decomposition of surface-bound MoO₂F₂ to surface-bound MoOF₂ and O on Mo(110) with 10.7 coadsorbed NH per nm², 1.12 nm² cell by optB88-vdW//rev-vdW-DF2 (remark: the same calculation in rev-vdW-DF2 missed its lab check on clean surfaces' barriers; the barrier may be too high, as the path starts above the reactants' lowest state; the saddle has no imaginary mode on a rigid slab; the layer rearranges into a higher form than its reference, and a lower one may exist; the saddle is mainly another motion than the bond's breaking) → apparent activation barrier, referenced to the gas-phase reactant -2.01 eV
the reaction (CH3)2NNH2* → N(CH3)2* + NH2* on Ir(111) precovered with 1.9 (EtCp) per nm², 1.61 nm² cell by rev-vdW-DF2 (remark: this method missed its lab check on clean surfaces' barriers; any barrier to entering the layer is left out) → apparent activation barrier, referenced to the gas-phase reactant -1.06 eV